Simulation summary

Mg2SeS3 [No. 4]; hybrid DFT (HSE06); calculated band-gap energy: 3.11 eV
Ba2Sr2Ca2H7Cl4F [No. 49]; hybrid DFT (HSE06); calculated band-gap energy: 2.78 eV
Mg2S2Br3 [No. 2]; hybrid DFT (HSE06); calculated band-gap energy: 3.10 eV
Zn2Ge2AsP3 [No. 5]; DFT (r2SCAN); calculated band-gap energy: 1.33 eV
Zr4ON [I41md]; DFT (r2SCAN); calculated band-gap energy: 0.00 eV
Al3O3(BO3) [No. 6]; DFT (r2SCAN); calculated band-gap energy: 5.10 eV
SrLaPSe [No. 123]; hybrid DFT (HSE06); calculated band-gap energy: 0.68 eV
HfZrSe4 [No. 15]; hybrid DFT (HSE06); calculated band-gap energy: 1.00 eV
B2TeO6 [No. 2]; hybrid DFT (HSE06); calculated band-gap energy: 5.06 eV
NaZnSnPS [No. 160]; hybrid DFT (HSE06); calculated band-gap energy: 1.92 eV
NaCu2AsSe4 [No. 121]; r2SCAN+rVV10; calculated band-gap energy: 0.49 eV
SrCaBe2O4 [No. 82]; evGW0; calculated band-gap energy: 7.87 eV
K2TaNbTe4 [No. 187]; r2SCAN+rVV10; calculated band-gap energy: 0.74 eV
CsCa23Zr3TaO32 [No. 42]; r2SCAN0; calculated band-gap energy: 6.31 eV
Si2Se3S [No. 5]; hybrid DFT (HSE06); calculated band-gap energy: 3.36 eV
YHfTe4 [P2/m]; r2SCAN+rVV10; calculated band-gap energy: 0.00 eV
Tl2WO4 [No. 62]; hybrid DFT (HSE06); calculated band-gap energy: 4.42 eV
Sr8Hf2TiGe5O24 [No. 141]; hybrid DFT (HSE06); calculated band-gap energy: 4.69 eV
SrPd7BrF15 [R3]; r2SCAN0; calculated band-gap energy: 3.66 eV
Mg7Hg8ReSe8S8 [No. 160]; hybrid DFT (HSE06); calculated band-gap energy: 0.69 eV
Na2Mo3S4 [P-1]; hybrid DFT (HSE06); calculated band-gap energy: 2.07 eV
Mg12SbTe10I [No. 111]; hybrid DFT (HSE06); calculated band-gap energy: 2.80 eV
Ba2Sr4Cd3Mo3O18 [No. 147]; hybrid DFT (HSE06); calculated band-gap energy: 3.78 eV
Al2SbAs [I-42d]; r2SCAN+rVV10; calculated band-gap energy: 1.52 eV
RaBa3(PF6)8 [No. 38]; HSE06+D3; calculated band-gap energy: 9.59 eV
NaInP2S6 [R3]; hybrid DFT (HSE06); calculated band-gap energy: 2.97 eV
KTh2Te2Se [P-3m1]; DFT-PBEsol; calculated band-gap energy: 0.00 eV
NaAg3Hg2Ge2S8 [No. 81]; DFT (r2SCAN); calculated band-gap energy: 1.09 eV
AgAl23Sn12Te12 [No. 1]; HSEsol; calculated band-gap energy: 0.84 eV
Cs7SbTe2 [No. 36]; r2SCAN+rVV10; calculated band-gap energy: 0.18 eV
Nd3GdAl4O12 [No. 6]; DFT (r2SCAN) (remark: 4f levels left out); calculated band-gap energy: 4.23 eV
Ag15CuGa8B8O32 [No. 5]; r2SCANh; calculated band-gap energy: 1.47 eV